Calculated properties

polar orthorhombic (Pca21) HfO2 with Ce on 9.38% of the cation sites, σ = 0, one Hf29Ce3O64 SQS supercell, coherent polarization reversal with polar/spacer layer exchange by DFT (LDA) (remark: the same calculation in r2SCAN+rVV10 missed its lab check; another path to the same state is lower; real films switch at far lower fields) -> intrinsic E_c from the steepest slope of the path (forward) 19.2 MV/cm, E_c (intrinsic, max. path slope, backward) 19.3 MV/cm
polar orthorhombic (Pca21) ZrO2 with Ba on 3.12% of the cation sites and compensating vacancies on 1.56% of the O sites, (111) film at -1% biaxial strain, one quasi-random Zr31BaO63 cell, uniform polarization reversal with the polar and spacer layers swapping roles by DFT (LDA) (remark: the same calculation in r2SCAN+rVV10 missed its lab check; real films switch at far lower fields) -> intrinsic E_c from the steepest slope of the path (forward) 8.7 MV/cm, E_c (intrinsic, max. path slope, backward) 4.6 MV/cm
w-Al0.67Sc0.33N:Lu with Lu at 2.08% of cation sites, zero pressure, single Al31Sc16LuN48 SQS realization, uniform (no nucleation or domain walls) switching through the layered hexagonal structure by r2SCAN+rVV10 (remark: this method missed its lab check; real films switch at far lower fields) -> intrinsic E_c from the steepest slope of the path (forward) 12.1 MV/cm, E_c (intrinsic, max. path slope, backward) 12.3 MV/cm
polar orthorhombic (Pca21) HfO2 with Si on 6.25% of the cation sites, film orientation (111), biaxial strain -1%, one Hf30Si2O64 SQS, switching path: uniform, via tetragonal by DFT-PBEsol (remark: the same calculation in r2SCAN+rVV10 missed its lab check; the tetragonal structure is distorted; real films switch at far lower fields) -> intrinsic E_c from the steepest slope of the path (forward) 10.1 MV/cm, E_c (intrinsic, max. path slope, backward) 10.2 MV/cm
polar orthorhombic (space group No. 29) ZrO2 co-substituted with La (6.25% of cation sites) and Ti (3.12% of cation sites) plus compensating O-site vacancies (1.56% of O sites), zero pressure, single Zr29La2TiO63 SQS realization, uniform (no nucleation or domain walls) switching via Pbcm with through-plane O displacement past the cations by DFT-PBEsol (remark: the same calculation in r2SCAN+rVV10 missed its lab check; real films switch at far lower fields) -> intrinsic E_c from the steepest slope of the path (forward) 13.7 MV/cm, E_c (intrinsic, max. path slope, backward) 13.5 MV/cm
polar orthorhombic (Pca21) Hf0.5Zr0.5O2 with La on 6.25% of the cation sites and Ta on 6.25% of the cation sites, σ = 0, one Hf14Zr14La2Ta2O64 SQS supercell, coherent polarization reversal with polar/spacer layer exchange by DFT-PBEsol (remark: the same calculation in r2SCAN+rVV10 missed its lab check; another path to the same state is lower; real films switch at far lower fields) -> intrinsic E_c from the steepest slope of the path (forward) 11.5 MV/cm, E_c (intrinsic, max. path slope, backward) 10.9 MV/cm
w-AlN:Gd with Gd at 8.33% of cation sites, (0001) thin film, in-plane biaxial strain +3%, one Al44Gd4N48 quasirandom supercell, homogeneous ferroelectric switching along the path through the planar h-BN-like configuration by DFT-PBEsol (remark: the same calculation in r2SCAN+rVV10 missed its lab check; real films switch at far lower fields) -> intrinsic E_c from the steepest slope of the path (forward) 20.2 MV/cm, E_c (intrinsic, max. path slope, backward) 20.0 MV/cm
polar orthorhombic (space group No. 29) Hf0.5Zr0.5O2 co-substituted with Al (6.25% of cation sites) and Ge (3.12% of cation sites) plus compensating O-site vacancies (1.56% of O sites), σ = 0, one Zr15Hf14Al2GeO63 SQS supercell, coherent polarization reversal with polar/spacer layer exchange by DFT (LDA) (remark: the same calculation in r2SCAN+rVV10 missed its lab check; real films switch at far lower fields) -> intrinsic E_c from the steepest slope of the path (forward) 6.3 MV/cm, E_c (intrinsic, max. path slope, backward) 3.5 MV/cm